{"formula": "TbRhO3", "sg": "Pnma", "case": "(121) surface", "xc": "r²SCAN+U", "specific surface energy [J m-2]": 1.82}
{"formula": "β-Na3PS4", "xc": "r²SCAN+rVV10", "total magnetic moment per atom [μ_B/atom]": 0.00}
{"formula": "Cu1 Sb3 Ti5", "sg": "P63/mcm", "xc": "DFT-r2SCAN", "total magnetic moment per atom [μ_B/atom]": 0.00}
{"formula": "As2 Cu12 S16 Sn1 V1", "sg": "I-42m", "xc": "DFT-r2SCAN", "calculated density [g/cm³]": 4.53, "formation energy with respect to competing phases [meV per atom]": 44, "atomization energy per atom [eV per atom]": 3.76, "DOS at the Fermi level [per eV per atom]": 0.36}